DFT results

According to DD-PBE0 on HSE06 geometries, the fluorine–vacancy complex (F_O–V_Si) in quartz (silica) (#154) (charge -2, spin 1/2, about C1 symmetry, nucleus: O with 1 Si at 1.60 Å, with the most spin) (remark: HSE06, which gave the structure, may spread the hole too far) has an a_iso(¹⁷O) of -87.4 MHz, an anisotropic part b of the ¹⁷O hyperfine interaction (A∥ = a_iso + 2b) of -112 MHz, a ¹⁷O quadrupolar coupling constant C_Q of -11.8 MHz and a Voronoi spin population of the atom of 0.726 electrons.

According to HSE06, ruthenium replacing hafnium (Ru_Hf) in monoclinic hafnia (#14) (charge -1, spin 1/2, about C1 symmetry, nucleus: O with 3 Hf at 2.13 to 2.23 Å and 1 Ru at 2.23 Å, 2.23 Å from the atom with the most spin) has an a_iso(¹⁷O) of -6.35 MHz, an anisotropic part b of the ¹⁷O hyperfine interaction (A∥ = a_iso + 2b) of -2.10 MHz, a ¹⁷O quadrupolar coupling constant C_Q of -1.98 MHz, an EFG asymmetry (V_xx − V_yy)/V_zz of 0.33, a Voronoi spin population of the atom of 0.011 electrons and a l = 0 projected spin population in the atom's PAW sphere of 0.001 electrons.